DFT results

PBE gives AlBi2FeO6 (No. 123) (at p = 6 GPa) (remark: doubtful) a maximum spin magnetic moment on a single atom of 2.243 μ_B.